DFT results

Task: estimate the HSE06 + spin-orbit coupling result for hole carriers in ordered CuIn0.5Al0.5Te2 in I-4.
Answer: Seebeck coefficient at 600 K and a carrier concentration of 1e+18 cm⁻³ 549 uV/K, Seebeck coefficient at 600 K and a carrier concentration of 1e+19 cm⁻³ 353 uV/K, Seebeck coefficient at 600 K and a carrier concentration of 1e+20 cm⁻³ 173 uV/K and Seebeck coefficient at 600 K and a carrier concentration of 1e+21 cm⁻³ 63 uV/K

Q: What does HSE06 + spin-orbit coupling give for holes in BaLa2TiN4 in Cmcm?
A: The Seebeck coefficient at 600 K and a carrier concentration of 1e+18 cm⁻³ is 761 uV/K, the Seebeck coefficient at 600 K and a carrier concentration of 1e+19 cm⁻³ is 562 uV/K, the Seebeck coefficient at 600 K and a carrier concentration of 1e+20 cm⁻³ is 364 uV/K and the Seebeck coefficient at 600 K and a carrier concentration of 1e+21 cm⁻³ is 169 uV/K.

Task: estimate the HSE06 + spin-orbit coupling result for free carriers (electrons) in Na2HPO4·H2O in P-1.
Answer: Seebeck coefficient at 600 K and a carrier concentration of 1e+18 cm⁻³ -494 uV/K, Seebeck coefficient at 600 K and a carrier concentration of 1e+19 cm⁻³ -299 uV/K and Seebeck coefficient at 600 K and a carrier concentration of 1e+20 cm⁻³ -124 uV/K

Q: What does r²SCAN + spin-orbit coupling give for electrons in Y2SiO5 in P21/c?
A: The Seebeck coefficient at 600 K and a carrier concentration of 1e+18 cm⁻³ is -673 uV/K, the Seebeck coefficient at 600 K and a carrier concentration of 1e+19 cm⁻³ is -475 uV/K, the Seebeck coefficient at 600 K and a carrier concentration of 1e+20 cm⁻³ is -284 uV/K and the Seebeck coefficient at 600 K and a carrier concentration of 1e+21 cm⁻³ is -126 uV/K.

Task: estimate the HSE06 + spin-orbit coupling result for free carriers (electrons) in lanthanum indate in Imma.
Answer: Seebeck coefficient at 600 K and a carrier concentration of 1e+18 cm⁻³ -475 uV/K, Seebeck coefficient at 600 K and a carrier concentration of 1e+19 cm⁻³ -280 uV/K and Seebeck coefficient at 600 K and a carrier concentration of 1e+20 cm⁻³ -111 uV/K

Q: What does r²SCAN + spin-orbit coupling give for free carriers (electrons) in PtIn6Ga2O8 in Fm-3m (remark: The undoped crystal's own electrons and holes change the coefficient by 10 μV/K or more up to 10¹⁸ per cm³ at 900 K, and the second set's often at heavier doping and lower temperature too. Those values hang on the gap, and on giving electrons and holes the same relaxation time. r2SCAN usually makes a gap too narrow. HSE06 gives these bands a gap of 1.47 eV)?
A: The Seebeck coefficient at 600 K and a carrier concentration of 1e+18 cm⁻³ is -333 uV/K, the Seebeck coefficient at 600 K and a carrier concentration of 1e+19 cm⁻³ is -155 uV/K and the Seebeck coefficient at 600 K and a carrier concentration of 1e+20 cm⁻³ is -51 uV/K.

Task: estimate the r²SCAN + spin-orbit coupling result for hole carriers in B-niobium pentoxide in C2/c.
Answer: Seebeck coefficient at 600 K and a carrier concentration of 1e+18 cm⁻³ 754 uV/K, Seebeck coefficient at 600 K and a carrier concentration of 1e+19 cm⁻³ 555 uV/K, Seebeck coefficient at 600 K and a carrier concentration of 1e+20 cm⁻³ 358 uV/K and Seebeck coefficient at 600 K and a carrier concentration of 1e+21 cm⁻³ 168 uV/K

Q: What does r²SCAN + spin-orbit coupling give for hole carriers in ordered Rb0.5Li0.5Br in Cmcm?
A: The Seebeck coefficient at 600 K and a carrier concentration of 1e+18 cm⁻³ is 737 uV/K, the Seebeck coefficient at 600 K and a carrier concentration of 1e+19 cm⁻³ is 539 uV/K, the Seebeck coefficient at 600 K and a carrier concentration of 1e+20 cm⁻³ is 341 uV/K and the Seebeck coefficient at 600 K and a carrier concentration of 1e+21 cm⁻³ is 143 uV/K.

Task: estimate the r²SCAN + spin-orbit coupling result for hole carriers in MgAu2O4 in I4_1/a.
Answer: Seebeck coefficient at 600 K and a carrier concentration of 1e+18 cm⁻³ 778 uV/K, Seebeck coefficient at 600 K and a carrier concentration of 1e+19 cm⁻³ 579 uV/K, Seebeck coefficient at 600 K and a carrier concentration of 1e+20 cm⁻³ 383 uV/K and Seebeck coefficient at 600 K and a carrier concentration of 1e+21 cm⁻³ 189 uV/K

Q: What does HSE06 + spin-orbit coupling give for free carriers (electrons) in Ca2PtO4 in Pbam?
A: The Seebeck coefficient at 600 K and a carrier concentration of 1e+18 cm⁻³ is -728 uV/K, the Seebeck coefficient at 600 K and a carrier concentration of 1e+19 cm⁻³ is -529 uV/K, the Seebeck coefficient at 600 K and a carrier concentration of 1e+20 cm⁻³ is -332 uV/K and the Seebeck coefficient at 600 K and a carrier concentration of 1e+21 cm⁻³ is -146 uV/K.

Task: estimate the HSE06 + spin-orbit coupling result for free carriers (electrons) in NaCuTe in P4/nmm.
Answer: Seebeck coefficient at 600 K and a carrier concentration of 1e+18 cm⁻³ -338 uV/K, Seebeck coefficient at 600 K and a carrier concentration of 1e+19 cm⁻³ -160 uV/K and Seebeck coefficient at 600 K and a carrier concentration of 1e+20 cm⁻³ -70 uV/K

Task: estimate the r²SCAN + spin-orbit coupling result for free carriers (electrons) in CaPtSi in P2_13 (remark: The undoped crystal's own electrons and holes change the coefficient by 10 μV/K or more up to 10²¹ per cm³ at 300 K, up to 10²¹ at 600 K and up to 10²¹ at 900 K, and the second set's often at heavier doping and lower temperature too. Those values, of which some even have their sign reversed, hang on the overlap, and on giving electrons and holes the same relaxation time. HSE06 gives these bands no gap).
Answer: Seebeck coefficient at 600 K and a carrier concentration of 1e+18 cm⁻³ 16 uV/K, Seebeck coefficient at 600 K and a carrier concentration of 1e+19 cm⁻³ 16 uV/K, Seebeck coefficient at 600 K and a carrier concentration of 1e+20 cm⁻³ 16 uV/K and Seebeck coefficient at 600 K and a carrier concentration of 1e+21 cm⁻³ 16 uV/K

Q: What does r²SCAN + spin-orbit coupling give for hole carriers in norsethite barium magnesium carbonate in R-3c?
A: The Seebeck coefficient at 600 K and a carrier concentration of 1e+18 cm⁻³ is 721 uV/K, the Seebeck coefficient at 600 K and a carrier concentration of 1e+19 cm⁻³ is 523 uV/K, the Seebeck coefficient at 600 K and a carrier concentration of 1e+20 cm⁻³ is 327 uV/K and the Seebeck coefficient at 600 K and a carrier concentration of 1e+21 cm⁻³ is 147 uV/K.

Task: estimate the r²SCAN + spin-orbit coupling result for hole carriers in monoclinic lanthanum vanadate.
Answer: Seebeck coefficient at 600 K and a carrier concentration of 1e+18 cm⁻³ 763 uV/K, Seebeck coefficient at 600 K and a carrier concentration of 1e+19 cm⁻³ 564 uV/K, Seebeck coefficient at 600 K and a carrier concentration of 1e+20 cm⁻³ 367 uV/K and Seebeck coefficient at 600 K and a carrier concentration of 1e+21 cm⁻³ 176 uV/K

Task: estimate the r²SCAN + spin-orbit coupling result for hole carriers in CdIn2SiAs4 in I-42m (remark: The undoped crystal's own electrons and holes change the coefficient by 10 μV/K or more up to 10¹⁹ per cm³ at 900 K, and the second set's often at heavier doping and lower temperature too. Those values hang on the gap, and on giving electrons and holes the same relaxation time. r2SCAN usually makes a gap too narrow. HSE06 gives these bands a gap of 0.94 eV).
Answer: Seebeck coefficient at 600 K and a carrier concentration of 1e+18 cm⁻³ 592 uV/K, Seebeck coefficient at 600 K and a carrier concentration of 1e+19 cm⁻³ 401 uV/K, Seebeck coefficient at 600 K and a carrier concentration of 1e+20 cm⁻³ 220 uV/K and Seebeck coefficient at 600 K and a carrier concentration of 1e+21 cm⁻³ 91 uV/K

Q: What does r²SCAN + spin-orbit coupling give for hole carriers in CsHS2O6F2 in C2/c (remark: The holes are so heavy that they may hop rather than move in bands, which the calculation assumes)?
A: The Seebeck coefficient at 600 K and a carrier concentration of 1e+18 cm⁻³ is 780 uV/K, the Seebeck coefficient at 600 K and a carrier concentration of 1e+19 cm⁻³ is 582 uV/K, the Seebeck coefficient at 600 K and a carrier concentration of 1e+20 cm⁻³ is 382 uV/K and the Seebeck coefficient at 600 K and a carrier concentration of 1e+21 cm⁻³ is 178 uV/K.